Calculated properties

At the EAM (force field) level, rhombohedral Co-Pt-Ni compound Co2Pt2Ni3 (R-3m) (-2.4% axial strain in the [1-100] direction) shows an E_strained − E_unstrained of 3.467 meV atom⁻¹ and a uniaxial tensile stress (negative in compression) of -3.804 GPa.
According to HSE06, tetragonal K2CN2 (I4/mmm) has a volume per atom of 24.6 Å^3/atom.
According to HSE06, trigonal TiNb3C2P2 (P3m1) has a volume per atom of 13.1 Å^3/atom.
According to r2SCAN, rhombohedral cobalt silver germanide (Co2AgGe4) (R-3m) has an incompressibility of 114 GPa.
According to PBEsol, orthorhombic scandium bismuth selenide (Sc4BiSe3) (Pmmm) (+1.2% axial strain in the [010] direction) has a volume per atom of 21.5 Å^3/atom.
According to r2SCAN, cubic Cs2LiOsC6N6 (Fm-3m) has a net magnetization of 0.06 μB per atom.
According to PET-OMat-S (machine-learned potential), tetragonal Y-Li-In compound Y5LiIn4 (P4/mmm) has a volume per atom of 26.3 Å^3/atom.
According to PBEsol, NbRu3 (I4/mmm) (-3.6% uniaxial strain along [001]) has an electronic DOS in a window of about ±0.2 eV centered on the Fermi energy of 1.078 states/eV per atom, a mean carrier speed at the Fermi energy of 4.394 10⁵ m/s, an E_strained − E_unstrained of 15.35 meV atom⁻¹ and a uniaxial tensile stress (negative in compression) of -9.132 GPa.